Formula, Space group, Method, Formation energy [eV/atom]
CsMnBr3, Pm-3m, HSE06, -1.6